Calculated properties

Crystal & Space group & System & Functional & Result \\
\hline
Sc6FeZn5 & C2/m & - & r2SCAN meta-GGA & a 8.110 angstrom; unit-cell parameter b 13.86 angstrom; length of lattice vector c 4.636 angstrom \\
Nb3S4 & P63/m & Pt_Nb, substituted fraction x = 1/12 & r2SCAN meta-GGA & a 9.755 angstrom; length of lattice vector c 3.405 angstrom; doped-site bond distance d_avg, averaged over the 8 nearest neighbours 2.698 angstrom; relative change in mean atomic volume 1.872 % \\